DFT results

When GaNi6Sc2 (C2/m) is calculated with r²SCAN, the B0 is 155 GPa.
When AlGa2P3 (Pmma) is calculated with r²SCAN, the shear modulus is 53 GPa and the Young's modulus (Y) is 132 GPa.
We ran r²SCAN on MoLa2O6 (I4_1/acd) and found that its E_f is -3.18 eV per atom.
We ran r²SCAN on ordered Ga0.5Al0.5I2 (Pnna) and found that its atomic volume is 42.0 Å³ per atom.